First-principles data

Calculations on InGa2Bi3 (I-4m2) with DFT-r2SCAN yield a V/N of 34.2 A^3/atom.

Calculations on 3R-NbS2 (R3m) with GFN1-xTB (tight binding) (remark: doubtful: it relaxed to a cell whose proportions differ from the given one's by over 8%) yield a V/N of 15.9 A^3/atom.

With PET-OMat-S (machine-learned potential), we obtain for Y4AsP2Se (P2/m) (+0.75% biaxial strain in the (001) plane) a V/N of 23.8 A^3/atom.

Calculations on ZrMoSe3Te (P3m1) (biaxially strained by -1% in the (0001) plane) with r2SCAN+rVV10 yield a V/N of 23.7 A^3/atom.